DFT results

Q: What does unimolecular rate theory on ωB97M(2)//PBE0-D3(BJ) give for gaseous cyclo[C(C(CH2)(CH3))CHCHC(CH3)CHCH] (10 Pa in 100 Pa N2) (remark: the same calculation in ωB97M-V missed its lab check on main-group rates; faster routes may be missing)?
A: The log10 of an upper bound on the summed rates of all one-step unimolecular decomposition channels in s⁻¹ at 100 °C is -35.5, the log10 of an upper bound on the summed rates of all one-step unimolecular decomposition channels in s⁻¹ at 200 °C is -24.5, the log10 of an upper bound on the summed rates of all one-step unimolecular decomposition channels in s⁻¹ at 300 °C is -17.3, the log10 of an upper bound on the summed rates of all one-step unimolecular decomposition channels in s⁻¹ at 400 °C is -12.2 and the temperature where the upper bound to the summed rate of one-step unimolecular decomposition pathways equals 0.01 s⁻¹ is 755 °C.

Q: What does B2GP-PLYP-D3(BJ)//ωB97X-D3(BJ) give for gaseous c-C4F8 (name: octafluorocyclobutane)?
A: The ionization energy without geometry relaxation is 12.05 eV, the adiabatic ionization potential is 11.33 eV and the AEA is 0.69 eV.

Q: What does HSE06 on r2SCAN geometries give for an O atom (neighbours Zn at 1.86 Å (which has 4 O), Zn at 1.90 Å (4 O), In at 2.07 Å (5 O); 3.94 Å from the defect) at an O vacancy holding two H (charge 0; as two H on metals; the missing O was bonded to 1 In, 1 Ga and 2 Zn; nearest metals Zn at 1.9 Å, Ga at 1.9 Å, Zn at 2.2 Å, In at 2.8 Å and Ga at 3.4 Å) in a-InGaZnO (In:Ga:Zn = 3:1:2) (remark: such values missed their lab check; a learned potential made the glass)?
A: The electric quadrupole coupling constant C_Q of the O-17 nucleus is 6.22 MHz and the electric field gradient asymmetry parameter is 0.14.

Q: What does DD-RSH-CAM give for an Ag interstitial defect in m-HfO2 (remark: a further charge may be stable; a lower state may be missing; the carriers may be the host's own; this method missed its lab check)?
A: The highest stable charge state is 3 e and the q_min (lowest stable charge state) is -1 e.

Task: estimate the r2SCAN+rVV10 result for tetragonal ZrO2 (P42/nmc) whose O sites are 1.56% vacant, uncompensated (Zr32O63 periodic cell, no epitaxial constraint, relaxed lattice) (remark: this method missed its lab check).
Answer: relative energy with respect to the ferroelectric Pca2_1 phase 24.0 meV per formula unit

Q: What does binary-encounter-Bethe (BEB) theory on Hartree-Fock orbitals with an ωB97M-V threshold give for gaseous Sn(SH)4 (name: tetrakis(sulfanyl)tin) (remark: not checked against measurements)?
A: The total electron-impact ionization cross section at 10 eV is 0.0402 Å², the total electron-impact ionization cross section at 12 eV is 1.06 Å², the total electron-impact ionization cross section at 15 eV is 3.82 Å², the total electron-impact ionization cross section at 20 eV is 8.70 Å², the total electron-impact ionization cross section at 30 eV is 14.6 Å² and the total electron-impact ionization cross section at 50 eV is 18.5 Å².

Task: estimate the DD-PBE0 on HSE06 geometries result for a vacancy of Ga next to interstitial H in wurtzite GaN (P63mc) (charge +1, spin 3/2, about Cs symmetry, nucleus: Ga with 4 N at 1.93 to 1.94 Å, 1.94 Å from the atom with the most spin, mean of 2 alike, the lower in isotropic coupling's size of 2 such) (remark: a state with opposed spins is lower; the ground state is unsure).
Answer: ⁶⁹Ga quadrupolar coupling constant CQ 11.2 MHz and spin density integrated over the atom's Voronoi cell -0.004 electrons

Task: estimate the rev-vdW-DF2 result for the reaction MoOI2* → MoOI* + I* on Mo(110) precovered with 10.7 O per nm² (1.12 nm² cell) (remark: this method missed its lab check on clean surfaces' barriers; the layer rearranges into a higher form than its reference, and a lower one may exist; an adsorbed state may be short-lived; the layer has a lower arrangement that the search missed; the barrier may be too high, as the path starts above the reactants' lowest state; no saddle, and the path may rise further).
Answer: energy barrier of the proposed pathway from the adsorbed reactant 1.91 eV

Task: estimate the LAK result for D022 Al3Ta (I4/mmm) (D022 structure) (remark: not checked against measurements).
Answer: ballistic-limit conductance per cross-sectional area, current crossing the (001) plane 0.147 ×10¹⁵ S/m², ballistic-limit conductance per cross-sectional area, current crossing the (100) plane 0.128 ×10¹⁵ S/m², ballistic-limit conductance per cross-sectional area, current crossing the (110) plane 0.125 ×10¹⁵ S/m², ballistic-limit conductance per cross-sectional area, current crossing the (101) plane 0.136 ×10¹⁵ S/m², ballistic-limit conductance per cross-sectional area, current crossing the (111) plane 0.130 ×10¹⁵ S/m² and average Sharvin conductance per unit area over all plane orientations 0.139 ×10¹⁵ S/m²

Task: estimate the r²SCAN result for the (110) surface of NbC (Fm-3m) (15.8 Å slab, with a stepped cut in a cell of 4.48 × 6.34 Å, for the Nb atom 0.19 Å below the outermost atom) (remark: may depend on the slab's thickness; r2SCAN probably overstates the clean faces' magnetism).
Answer: net Bader charge 1.71 e and nearest Nb–C separation 2.018 Å

Task: estimate the r2SCAN ΔSCF on r2SCAN+rVV10 geometries result for an N atom (in C6H18N3Zr; bonded to 2 C and Zr; one of 3 alike) of the adsorbed product of the step Si-H* + Zr(NMe2)4 → Si-Zr(NMe2)3* + HNMe2 on H/Si0.5Ge0.5(100)-(2×1) with two H per dimer, one on each atom (0.82 nm⁻² coverage) (remark: its lab check passed, but had no case like this; one random arrangement of the alloy; the product may have lower forms).
Answer: BE(N 1s) relative to E_vac of the surface prior to adsorption (single-line experimental calibration) 402.85 eV

Task: estimate the r²SCAN result for an O atom (bonded to 2 In, 1 Ga and 1 Zn at 1.88 to 2.37 Å) in a-InGaZnO (In:Ga:Zn = 2:1:2) (non-defective cell, melt-quench realization 4) (remark: such values missed their lab check; a learned potential made the glass).
Answer: electric quadrupole coupling constant C_Q of the O-17 nucleus 2.37 MHz and electric field gradient asymmetry parameter 0.85

Task: estimate the HSE06 on r2SCAN+rVV10 geometries result for wurtzite ZnO with Ga replacing Zn at the 180° domain wall on (21-30) (IDB*, kink density 1 per 2.5 cells, wall displacement via kink migration, charge +1, wall coverage one defect per 89 Å²) (remark: not checked against measurements; uncorrected for its images' field, which can attract the wall).
Answer: defect–wall interaction energy, with attraction counted as positive 0.083 eV and absolute difference in defect energy between the two domains 0.002 eV

Task: estimate the r2SCAN ΔSCF on r2SCAN+rVV10 geometries result for a C atom (in C6H15O3Si; bonded to 2 H, O and C; one of 3 alike) of reacted Si(OEt)4 (split into C6H15O3Si (on O and Zn) and C2H5O (on Zn)) on bare amorphous InGaZnO4 (coverage 0.86 per nm²) (remark: not checked against measurements; one small patch, and a learned potential made the glass; other products may be lower).
Answer: core-level C 1s binding-energy shift (relative to C bonded to 2 H, O and C in gaseous Si(OEt)4) 0.54 eV, initial-state part of the C 1s shift (relative to C bonded to 2 H, O and C in gaseous Si(OEt)4) 1.43 eV and final-state (screening) part of the C 1s shift (relative to C bonded to 2 H, O and C in gaseous Si(OEt)4) -0.89 eV

Task: estimate the HSE06 ΔSCF result for an Al atom (bonded to 3 O at 1.77 to 1.89 Å and 1 N at 1.83 Å; 0.4 Å into the amorphous Al2O3 from the interface) in a stack of non-crystalline Al2O3 layer over a non-crystalline Si3N4 underlayer (remark: atoms' shifts narrowly missed their lab check; one small model of the interface; the frozen core made Al's shifts 12% off in test molecules).
Answer: Al 2p BE shift (reference: mean peak position inside the amorphous Al2O3 film) -0.56 eV

Q: What does transition-state theory with Eckart tunneling on r2SCAN-D4//ωB97X-D3(BJ) give for the gas-phase reaction Al(CH3)3 + cyclo[OSiH2OSiH2OSiH2OSiH2] → Al(OSiH2OSiH2OSiH2OSiH2CH3)(CH3)2 (second reactant: a molecular model of a siloxane ring of four Si; surface modeled: silica) (remark: not checked against measurements)?
A: The log10 of the bimolecular rate constant in cm³/(molecule·s) at 100 °C (high-pressure limit) is -19.5, the log10 of the bimolecular rate constant in cm³/(molecule·s) at 200 °C (high-pressure limit) is -18.8, the log10 of the bimolecular rate constant in cm³/(molecule·s) at 300 °C (high-pressure limit) is -18.2 and the log10 of the bimolecular rate constant in cm³/(molecule·s) at 400 °C (high-pressure limit) is -17.8.